RuIrTaSe<sub>6</sub> in P-1, no. 2 | r2SCAN+rVV10 | enthalpy of formation: -0.6 eV atom⁻¹
CaAgCoF<sub>6</sub> in P2<sub>1</sub>2<sub>1</sub>2<sub>1</sub>, no. 19 | r2SCAN+U | enthalpy of formation: -2.6 eV atom⁻¹
Cu4In3AlSe8 in P1 | r2SCAN | enthalpy of formation: -0.6 eV atom⁻¹
W6Ge in C2/m | r2SCAN | enthalpy of formation: 0.1 eV atom⁻¹